First-principles data

- a-SiC:H with 42 at.% H (modeled as Si₄₀C₄₄H₆₀), one He atom, at one cell's bottleneck, centred 1.83 Å from the nearest atom of the undisturbed glass, closest contact He to H 1.92 Å: transition-state theory on r2SCAN+rVV10 (remark: not checked against measurements; the glass is a bond-switching model; uncertain by an order of magnitude or more; a real film may be far more permeable) cell-specific log10 permeability (mol/(m s Pa), dilute gas, T = 25 °C) -19.2, cell-specific log10 permeability (mol/(m s Pa), dilute gas, T = 200 °C) -17.0, cell-specific log10 permeability (mol/(m s Pa), dilute gas, T = 400 °C) -15.8
- amorphous-phase Si₄O₅N₂, one triplet O2 molecule, at one cell's bottleneck, in a ring of 6 Si, 3 N and 3 O atoms, centred 1.85 Å from the nearest atom of the undisturbed glass, closest contact O to O 2.47 Å: transition-state theory on r2SCAN+rVV10 (remark: not checked against measurements; a learned potential made the glass; the search can miss sites where the gas takes an electron or reacts; uncertain by an order of magnitude or more; a real film may be far more permeable) cell-specific log10 permeability (mol/(m s Pa), dilute gas, T = 25 °C) -31.7, cell-specific log10 permeability (mol/(m s Pa), dilute gas, T = 200 °C) -25.7, cell-specific log10 permeability (mol/(m s Pa), dilute gas, T = 400 °C) -22.5, cell-specific log10 permeability (mol/(m s Pa), dilute gas, T = 900 °C) -19.2
- amorphous SiO2, one CH4 molecule, at one cell's bottleneck, in a ring of 7 Si and 7 O atoms, centred 2.26 Å from the nearest atom of the undisturbed glass, closest contact H to O 2.13 Å: transition-state theory on r2SCAN+rVV10 (remark: not checked against measurements; a learned potential made the glass; uncertain by an order of magnitude or more; a real film may be far more permeable) cell-specific log10 permeability (mol/(m s Pa), dilute gas, T = 25 °C) -41.7, cell-specific log10 permeability (mol/(m s Pa), dilute gas, T = 200 °C) -32.0, cell-specific log10 permeability (mol/(m s Pa), dilute gas, T = 400 °C) -27.1, cell-specific log10 permeability (mol/(m s Pa), dilute gas, T = 900 °C) -21.9
- Si₂₇C₁₈O₄₅H₅₄ model of porous organosilicate glass (SiCOH) with two methyls for every three silicon atoms, one Cl2 molecule, at one cell's bottleneck, centred 2.77 Å from the nearest atom of the undisturbed glass, closest contact Cl to H 2.62 Å: transition-state theory on r2SCAN+rVV10 (remark: not checked against measurements; the glass is a bond-switching model; may hold only below about 10^4 Pa; for the intact gas, which may also react with the glass; a lower path may be missing; the top is approximate, as no saddle converged; uncertain by an order of magnitude or more; a real film may be far more permeable) cell-specific log10 permeability (mol/(m s Pa), dilute gas, T = 25 °C) -11.0
- amorphous-phase Al₃O₃N, one He atom: transition-state theory on PBE0-D3(BJ) on r2SCAN+rVV10 geometries (remark: not checked against measurements; a learned potential made the glass; uncertain by an order of magnitude or more; a real film may be far more permeable) lg P at 25 °C (permeability P in mol/(m·s·Pa), dilute permeant, median over 5 cells) -45.5, lg P at 200 °C (permeability P in mol/(m·s·Pa), dilute permeant, median over 5 cells) -33.7, lg P at 400 °C (permeability P in mol/(m·s·Pa), dilute permeant, median over 5 cells) -27.7
- a-SiOC (9 at.% C, H-free, Si₄₂C₁₀O₆₄ supercell), one Kr atom, at one cell's bottleneck, in a ring of 10 Si, 1 C and 9 O atoms, centred 2.31 Å from the nearest atom of the undisturbed glass, closest contact Kr to O 2.62 Å: transition-state theory on r2SCAN+rVV10 (remark: not checked against measurements; the glass is a bond-switching model; uncertain by an order of magnitude or more; a real film may be far more permeable) cell-specific log10 permeability (mol/(m s Pa), dilute gas, T = 200 °C) -29.0, cell-specific log10 permeability (mol/(m s Pa), dilute gas, T = 400 °C) -24.6, cell-specific log10 permeability (mol/(m s Pa), dilute gas, T = 900 °C) -20.2
- hydrogenated amorphous carbon with 36 atomic percent hydrogen (simulated as C₉₆H₅₄), one Ne atom, at one cell's bottleneck, centred 1.65 Å from the nearest atom of the undisturbed glass, closest contact Ne to H 1.85 Å: transition-state theory on r2SCAN+rVV10 (remark: not checked against measurements; the glass is a bond-switching model; uncertain by an order of magnitude or more; a real film may be far more permeable) cell-specific log10 permeability (mol/(m s Pa), dilute gas, T = 25 °C) -27.6, cell-specific log10 permeability (mol/(m s Pa), dilute gas, T = 200 °C) -22.6, cell-specific log10 permeability (mol/(m s Pa), dilute gas, T = 400 °C) -20.0
- amorphous SiOCN with 11% H (modelled as Si40O40N18C10H14), one CH4 molecule: transition-state theory on PBE0-D3(BJ) on r2SCAN+rVV10 geometries (remark: not checked against measurements; the glass is a bond-switching model; may hold only below about 10^5 Pa; uncertain by an order of magnitude or more; a real film may be far more permeable) lg P at 25 °C (permeability P in mol/(m·s·Pa), dilute permeant, median over 5 cells) -36.2
- organosilicate glass (SiCOH) with one methyl group to each Si (modelled as Si22C22O33H66), one HCl molecule: transition-state theory on r2SCAN+rVV10 (remark: not checked against measurements; the glass is a bond-switching model; uncertain by an order of magnitude or more; a real film may be far more permeable; in some cells a lower path may be missing, or the top is approximate, as no saddle converged, or one of the path's saddles is unconfirmed, so the barrier may be too low) lg P at 200 °C (permeability P in mol/(m·s·Pa), dilute permeant, median over 5 cells) -15.8, lg P at 400 °C (permeability P in mol/(m·s·Pa), dilute permeant, median over 5 cells) -15.5
- amorphous SiBCN (hydrogen content 8 at.%, cell composition Si₂₈B₂₄N₅₄C₈H₁₀), one CH4 molecule, at one cell's bottleneck, in a ring of 8 Si, 3 B and 11 N atoms, centred 1.61 Å from the nearest atom of the undisturbed glass, closest contact H to H 1.89 Å: transition-state theory on r2SCAN+rVV10 (remark: not checked against measurements; the glass is a bond-switching model; for the intact gas, which may also react with the glass; uncertain by an order of magnitude or more; a real film may be far more permeable) cell-specific log10 permeability (mol/(m s Pa), dilute gas, T = 200 °C) -37.8, cell-specific log10 permeability (mol/(m s Pa), dilute gas, T = 400 °C) -31.1
- Si₃₂P₄O₇₄ model of phosphosilicate glass with one phosphorus atom per eight silicon atoms, one CO2 molecule, at one cell's bottleneck, centred 2.02 Å from the nearest atom of the undisturbed glass, closest contact C to O 2.46 Å: transition-state theory on r2SCAN+rVV10 (remark: not checked against measurements; the glass is a bond-switching model; bonds of the glass change; what the saddle joins is unconfirmed; the barrier is only a lower bound for its path; uncertain by an order of magnitude or more; a real film may be far more permeable) cell-specific log10 permeability (mol/(m s Pa), dilute gas, T = 200 °C) -26.0, cell-specific log10 permeability (mol/(m s Pa), dilute gas, T = 400 °C) -23.0, cell-specific log10 permeability (mol/(m s Pa), dilute gas, T = 900 °C) -19.8
- a-Si:H (10% H, H₁₂Si₁₀₈ cell), one N2 molecule: transition-state theory on rev-vdW-DF2 on r2SCAN+rVV10 geometries (remark: not checked against measurements; a learned potential made the glass; for the intact gas, which may also react with the glass; may be too low, as a cell with no path isn't counted; uncertain by an order of magnitude or more; a real film may be far more permeable; in some cells the gas is partly an ion, which semilocal DFT favours) lg P at 25 °C (permeability P in mol/(m·s·Pa), dilute permeant, median over 3 cells) -56.5, lg P at 200 °C (permeability P in mol/(m·s·Pa), dilute permeant, median over 3 cells) -41.3, lg P at 400 °C (permeability P in mol/(m·s·Pa), dilute permeant, median over 3 cells) -33.6
- OSG network (SiCOH) of composition Si₃₀C₁₀O₅₅H₃₀ with a third as many CH3 groups as silicon atoms, one He atom, at one cell's bottleneck, in a ring of 11 Si and 11 O atoms, centred 1.78 Å from the nearest atom of the undisturbed glass, closest contact He to H 2.09 Å: transition-state theory on r2SCAN+rVV10 (remark: not checked against measurements; the glass is a bond-switching model; uncertain by an order of magnitude or more; a real film may be far more permeable) cell-specific log10 permeability (mol/(m s Pa), dilute gas, T = 25 °C) -17.0, cell-specific log10 permeability (mol/(m s Pa), dilute gas, T = 200 °C) -15.5, cell-specific log10 permeability (mol/(m s Pa), dilute gas, T = 400 °C) -14.7
- amorphous HfSiO4, one Ne atom, at one cell's bottleneck, in a ring of 2 Hf, 4 Si and 6 O atoms, centred 1.85 Å from the nearest atom of the undisturbed glass, closest contact Ne to O 2.29 Å: transition-state theory on r2SCAN+rVV10 (remark: not checked against measurements; a learned potential made the glass; uncertain by an order of magnitude or more; a real film may be far more permeable) cell-specific log10 permeability (mol/(m s Pa), dilute gas, T = 25 °C) -27.6, cell-specific log10 permeability (mol/(m s Pa), dilute gas, T = 200 °C) -22.6, cell-specific log10 permeability (mol/(m s Pa), dilute gas, T = 400 °C) -20.0, cell-specific log10 permeability (mol/(m s Pa), dilute gas, T = 900 °C) -17.3
- amorphous-phase TiSi₂O₆, one H2 molecule, at one cell's bottleneck, in a ring of 2 Ti, 4 Si and 6 O atoms, centred 1.94 Å from the nearest atom of the undisturbed glass, closest contact H to O 2.26 Å: transition-state theory on r2SCAN+rVV10 (remark: not checked against measurements; a learned potential made the glass; uncertain by an order of magnitude or more; a real film may be far more permeable) cell-specific log10 permeability (mol/(m s Pa), dilute gas, T = 25 °C) -20.1, cell-specific log10 permeability (mol/(m s Pa), dilute gas, T = 200 °C) -17.5, cell-specific log10 permeability (mol/(m s Pa), dilute gas, T = 400 °C) -16.1, cell-specific log10 permeability (mol/(m s Pa), dilute gas, T = 900 °C) -14.7
- F-doped silicon oxide (SiOF) with 7 at.% F (amorphous Si₃₆F₈O₆₈ model), one triplet O2 molecule, at one cell's bottleneck, in a ring of 8 Si and 8 O atoms, centred 2.46 Å from the nearest atom of the undisturbed glass, closest contact O to O 2.63 Å: transition-state theory on r2SCAN+rVV10 (remark: not checked against measurements; the glass is a bond-switching model; the search can miss sites where the gas takes an electron or reacts; the top is approximate, as no saddle converged; uncertain by an order of magnitude or more; a real film may be far more permeable) cell-specific log10 permeability (mol/(m s Pa), dilute gas, T = 25 °C) -17.0, cell-specific log10 permeability (mol/(m s Pa), dilute gas, T = 200 °C) -16.2, cell-specific log10 permeability (mol/(m s Pa), dilute gas, T = 400 °C) -15.6, cell-specific log10 permeability (mol/(m s Pa), dilute gas, T = 900 °C) -15.0
- organosilicate glass (SiCOH) with 25% of its bridges as Si-CH₂-Si (Si₃₂C₁₆O₄₈H₃₂ model), one He atom: transition-state theory on rev-vdW-DF2 on r2SCAN+rVV10 geometries (remark: not checked against measurements; the glass is a bond-switching model; uncertain by an order of magnitude or more; a real film may be far more permeable) lg P at 25 °C (permeability P in mol/(m·s·Pa), dilute permeant, median over 5 cells) -16.8, lg P at 200 °C (permeability P in mol/(m·s·Pa), dilute permeant, median over 5 cells) -15.2, lg P at 400 °C (permeability P in mol/(m·s·Pa), dilute permeant, median over 5 cells) -14.4
- amorphous hydrogenated silicon nitride (SiN:H) with 20 atomic percent hydrogen (simulation cell Si₄₄N₆₂H₂₆), one Xe atom: transition-state theory on r2SCAN on r2SCAN+rVV10 geometries (remark: not checked against measurements; the glass is a bond-switching model; uncertain by an order of magnitude or more; a real film may be far more permeable) lg P at 25 °C (permeability P in mol/(m·s·Pa), dilute permeant, median over 5 cells) -123.6, lg P at 200 °C (permeability P in mol/(m·s·Pa), dilute permeant, median over 5 cells) -83.4, lg P at 400 °C (permeability P in mol/(m·s·Pa), dilute permeant, median over 5 cells) -63.0
- Si₂₈B₆P₄O₇₅ model of BPSG with three B and two P for every 14 Si, one H2O molecule: transition-state theory on rev-vdW-DF2 on r2SCAN+rVV10 geometries (remark: not checked against measurements; the glass is a bond-switching model; may hold only below about 10^2 Pa; uncertain by an order of magnitude or more; a real film may be far more permeable; in some cells a lower path may be missing) lg P at 25 °C (permeability P in mol/(m·s·Pa), dilute permeant, median over 5 cells) -18.8
- amorphous-phase Nb₂O₅, one He atom: transition-state theory on PBE0-D3(BJ) on r2SCAN+rVV10 geometries (remark: not checked against measurements; a learned potential made the glass; uncertain by an order of magnitude or more; a real film may be far more permeable) lg P at 25 °C (permeability P in mol/(m·s·Pa), dilute permeant, median over 5 cells) -22.6, lg P at 200 °C (permeability P in mol/(m·s·Pa), dilute permeant, median over 5 cells) -19.1, lg P at 400 °C (permeability P in mol/(m·s·Pa), dilute permeant, median over 5 cells) -17.3
- hydrogenated amorphous silicon carbonitride (SiCN:H) with 21% H (modelled as Si46N32C26H28), one HF molecule, at one cell's bottleneck, in a ring of 9 Si, 4 C and 5 N atoms, centred 1.35 Å from the nearest atom of the undisturbed glass, closest contact H to H 1.80 Å: transition-state theory on r2SCAN+rVV10 (remark: not checked against measurements; the glass is a bond-switching model; may hold only below about 10^-1 Pa; for the intact gas, which may also react with the glass; uncertain by an order of magnitude or more; a real film may be far more permeable) cell-specific log10 permeability (mol/(m s Pa), dilute gas, T = 25 °C) -30.9
- amorphous Si₃₆O₇₅H₆ cell representing SiO₂ with one OH per six silicon atoms, one N2 molecule: transition-state theory on r2SCAN+rVV10 (remark: not checked against measurements; the glass is a bond-switching model; uncertain by an order of magnitude or more; a real film may be far more permeable; in some cells the top is approximate, as no saddle converged, or the barrier is only a lower bound for its path) lg P at 25 °C (permeability P in mol/(m·s·Pa), dilute permeant, median over 5 cells) -28.3, lg P at 200 °C (permeability P in mol/(m·s·Pa), dilute permeant, median over 5 cells) -23.3, lg P at 400 °C (permeability P in mol/(m·s·Pa), dilute permeant, median over 5 cells) -20.6
- amorphous-phase HfAl₂O₅, one H2O molecule: transition-state theory on r2SCAN on r2SCAN+rVV10 geometries (remark: not checked against measurements; a learned potential made the glass; may hold only below about 10^-1 Pa; for the intact gas, which may also react with the glass; may be too low, as a cell with no path isn't counted; uncertain by an order of magnitude or more; a real film may be far more permeable; in some cells the gas reacts beyond the saddle) lg P at 25 °C (permeability P in mol/(m·s·Pa), dilute permeant, median over 2 cells) -49.5
- amorphous-phase Al₂O₃, one H2O molecule: transition-state theory on r2SCAN on r2SCAN+rVV10 geometries (remark: not checked against measurements; a learned potential made the glass; for the intact gas, which may also react with the glass; may be too low, as a cell with no path isn't counted; uncertain by an order of magnitude or more; a real film may be far more permeable; in some cells the gas reacts beyond the saddle, or a lower path may be missing) log10 of the permeability in mol/(m s Pa) (dilute gas, 200 °C, median from one cell) -41.3, log10 of the permeability in mol/(m s Pa) (dilute gas, 400 °C, median from one cell) -33.8